Computed values

r2SCAN+U gives LaPu₂O₆ (space group #8) a Pu 5f PDOS per atom integrated over occupied states of 4.7, an occupied Pu 5f band centre relative to the VBM of -1.60 eV, an O 2p PDOS per atom integrated over occupied states of 4.6 and an occupied O 2p band centre relative to the VBM of -2.44 eV.

DFT (r2SCAN) predicts that Hf4CoSi (space group P4/mcc) has a Hf 5d PDOS per atom integrated over occupied states of 3.1, an occupied Hf 5d band center relative to the Fermi level of -1.77 eV, a Co 3d PDOS per atom integrated over occupied states of 7.9, an occupied Co 3d band center relative to the Fermi level of -1.93 eV, a Si 3p PDOS per atom integrated over occupied states of 3.0 and an occupied Si 3p band center relative to the Fermi level of -3.21 eV.

DFT (r2SCAN) predicts that LaNiRhB₂C (space group #119) has a Rh 4d PDOS per atom integrated over occupied states of 8.2, an occupied Rh 4d band center relative to the Fermi level of -3.15 eV, a B 2p PDOS per atom integrated over occupied states of 2.4, an occupied B 2p band center relative to the Fermi level of -4.53 eV, a C 2p PDOS per atom integrated over occupied states of 3.3 and an occupied C 2p band center relative to the Fermi level of -4.39 eV.

r2SCAN+rVV10 gives K3SrCd2Cl9 (space group P-3m1) a K 3p PDOS per atom integrated over occupied states of 6.0, an occupied K 3p band centre relative to the VBM of -11.91 eV, a Cd 4d PDOS per atom integrated over occupied states of 10, an occupied Cd 4d band centre relative to the VBM of -6.44 eV, a Cl 3p PDOS per atom integrated over occupied states of 5.8 and an occupied Cl 3p band centre relative to the VBM of -1.13 eV.

r2SCAN+rVV10 predicts that C₂₀H₁₅Br₂NO (space group #2) has a C 2p PDOS per atom integrated over occupied states of 2.8, an occupied C 2p band centre relative to the VBM of -4.86 eV, a H 1s PDOS per atom integrated over occupied states of 0.7, an occupied H 1s band centre relative to the VBM of -5.88 eV, an O 2p PDOS per atom integrated over occupied states of 4.6 and an occupied O 2p band centre relative to the VBM of -3.61 eV.

DFT (r2SCAN) predicts that Ni5GaB (space group P4/mmm) has a Ni 3d PDOS per atom integrated over occupied states of 8.8, an occupied Ni 3d band center relative to the Fermi level of -1.98 eV, a Ga 4s PDOS per atom integrated over occupied states of 1.3, an occupied Ga 4s band center relative to the Fermi level of -7.69 eV, a Ga 4p PDOS per atom integrated over occupied states of 2.6 and an occupied Ga 4p band center relative to the Fermi level of -4.21 eV.

r2SCAN+rVV10 gives Cs₂Ce₂PaS₆ (space group #12) a Pa 5f PDOS per atom integrated over occupied states of 1.8, an occupied Pa 5f band centre relative to the VBM of -1.34 eV, a S 3p PDOS per atom integrated over occupied states of 4.7 and an occupied S 3p band centre relative to the VBM of -3.38 eV.

DFT (r2SCAN) gives LaAg3Ga (space group Cm) a La 5d PDOS per atom integrated over occupied states of 2.2, an occupied La 5d band center relative to the Fermi level of -2.30 eV, a La 4f PDOS per atom integrated over occupied states of 0.1, an occupied La 4f band center relative to the Fermi level of -2.00 eV, an Ag 4d PDOS per atom integrated over occupied states of 9.8 and an occupied Ag 4d band center relative to the Fermi level of -5.07 eV.

DFT (r2SCAN) predicts that Y₆ScIn₅ (space group #71) has an Y 4d PDOS per atom integrated over occupied states of 2.1, an occupied Y 4d band center relative to the Fermi level of -1.70 eV, a Sc 3d PDOS per atom integrated over occupied states of 1.8, an occupied Sc 3d band center relative to the Fermi level of -0.74 eV, an In 5s PDOS per atom integrated over occupied states of 1.2 and an occupied In 5s band center relative to the Fermi level of -5.78 eV.

DFT (r2SCAN) predicts that ScZrRhZn (space group #99) has a Sc 3d PDOS per atom integrated over occupied states of 1.9, an occupied Sc 3d band center relative to the Fermi level of -2.09 eV, a Zr 4d PDOS per atom integrated over occupied states of 3.2, an occupied Zr 4d band center relative to the Fermi level of -2.14 eV, a Rh 4d PDOS per atom integrated over occupied states of 8.4 and an occupied Rh 4d band center relative to the Fermi level of -3.01 eV.

r2SCAN+rVV10 predicts that Y5Ni2Te2 (space group Cmcm) has an Y 4d PDOS per atom integrated over occupied states of 2.1, an occupied Y 4d band center relative to the Fermi level of -2.09 eV, a Ni 3d PDOS per atom integrated over occupied states of 8.8, an occupied Ni 3d band center relative to the Fermi level of -2.13 eV, a Te 5s PDOS per atom integrated over occupied states of 1.7 and an occupied Te 5s band center relative to the Fermi level of -12.41 eV.

r2SCAN+rVV10 gives Ba₄As₃ (space group #220) a Ba 5p PDOS per atom integrated over occupied states of 6.0, an occupied Ba 5p band center relative to the Fermi level of -12.87 eV, an As 4s PDOS per atom integrated over occupied states of 1.8, an occupied As 4s band center relative to the Fermi level of -8.77 eV, an As 4p PDOS per atom integrated over occupied states of 4.8 and an occupied As 4p band center relative to the Fermi level of -0.74 eV.

DFT (r2SCAN) gives Nb₄Ir₅In (space group #123) a Nb 4d PDOS per atom integrated over occupied states of 4.1, an occupied Nb 4d band center relative to the Fermi level of -2.79 eV, an Ir 5d PDOS per atom integrated over occupied states of 7.9, an occupied Ir 5d band center relative to the Fermi level of -3.15 eV, an In 5s PDOS per atom integrated over occupied states of 1.0 and an occupied In 5s band center relative to the Fermi level of -7.10 eV.

DFT (r2SCAN) predicts that Zr₂AuZn (space group #123) has a Zr 4d PDOS per atom integrated over occupied states of 3.3, an occupied Zr 4d band center relative to the Fermi level of -1.72 eV, an Au 5d PDOS per atom integrated over occupied states of 9.6, an occupied Au 5d band center relative to the Fermi level of -5.14 eV, a Zn 3d PDOS per atom integrated over occupied states of 9.9 and an occupied Zn 3d band center relative to the Fermi level of -7.04 eV.

DFT (r2SCAN) predicts that In₂PaTaO₈ (space group #65) has an In 5s PDOS per atom integrated over occupied states of 0.5, an occupied In 5s band centre relative to the VBM of -5.01 eV, an In 5p PDOS per atom integrated over occupied states of 0.7, an occupied In 5p band centre relative to the VBM of -3.33 eV, a Pa 6d PDOS per atom integrated over occupied states of 1.5 and an occupied Pa 6d band centre relative to the VBM of -3.38 eV.

r2SCAN+rVV10 predicts that GdSbBr₆ (space group #5) has a Gd 5d PDOS per atom integrated over occupied states of 1.7, a Gd 4f PDOS per atom integrated over occupied states of 7.1, an occupied Gd 4f band centre relative to the VBM of -4.37 eV, a Sb 5s PDOS per atom integrated over occupied states of 2.0, an occupied Sb 5s band centre relative to the VBM of -7.42 eV and a Sb 5p PDOS per atom integrated over occupied states of 2.1.

DFT (r2SCAN) gives TiVWMn (space group #216) a Mn 3d PDOS per atom integrated over occupied states of 5.9 and an occupied Mn 3d band center relative to the Fermi level of -1.81 eV.

DFT (r2SCAN) predicts that LaInGe₂ (space group #123) has a La 5d PDOS per atom integrated over occupied states of 2.4, an occupied La 5d band center relative to the Fermi level of -2.91 eV, a La 4f PDOS per atom integrated over occupied states of 0.2, an occupied La 4f band center relative to the Fermi level of -1.34 eV, an In 5s PDOS per atom integrated over occupied states of 1.2 and an occupied In 5s band center relative to the Fermi level of -5.20 eV.

DFT (r2SCAN) predicts that LaSc2O4 (space group Fd-3m) has a La 5d PDOS per atom integrated over occupied states of 1.3, an occupied La 5d band center relative to the Fermi level of -6.63 eV, a La 4f PDOS per atom integrated over occupied states of 0.3, an occupied La 4f band center relative to the Fermi level of -3.88 eV, a Sc 3d PDOS per atom integrated over occupied states of 1.3 and an occupied Sc 3d band center relative to the Fermi level of -5.78 eV.

DFT (r2SCAN) gives Ba₃MgIn₃ (space group #12) a Ba 5p PDOS per atom integrated over occupied states of 6.0, an occupied Ba 5p band center relative to the Fermi level of -14.14 eV, an In 5s PDOS per atom integrated over occupied states of 1.5, an occupied In 5s band center relative to the Fermi level of -5.18 eV, an In 5p PDOS per atom integrated over occupied states of 3.0 and an occupied In 5p band center relative to the Fermi level of -1.24 eV.

r2SCAN+rVV10 gives PaBr₄ (space group #141) a Pa 6d PDOS per atom integrated over occupied states of 2.2, a Pa 5f PDOS per atom integrated over occupied states of 1.8, an occupied Pa 5f band centre relative to the VBM of -1.20 eV, a Br 4p PDOS per atom integrated over occupied states of 5.2 and an occupied Br 4p band centre relative to the VBM of -3.27 eV.

DFT (r2SCAN) gives Cu₃Zn₂ (space group #166) a Cu 3d PDOS per atom integrated over occupied states of 9.8, an occupied Cu 3d band center relative to the Fermi level of -3.17 eV, a Zn 3d PDOS per atom integrated over occupied states of 10 and an occupied Zn 3d band center relative to the Fermi level of -7.98 eV.

DFT (r2SCAN) gives RbLiZrS₃ (space group #11) a Rb 4p PDOS per atom integrated over occupied states of 6.0, an occupied Rb 4p band centre relative to the VBM of -10.16 eV, a Zr 4d PDOS per atom integrated over occupied states of 2.5, a S 3p PDOS per atom integrated over occupied states of 4.9 and an occupied S 3p band centre relative to the VBM of -1.69 eV.

r2SCAN+rVV10 predicts that C₁₀H₁₆N₄O₂ (space group #2) has a N 2p PDOS per atom integrated over occupied states of 3.6 and an occupied N 2p band centre relative to the VBM of -3.76 eV.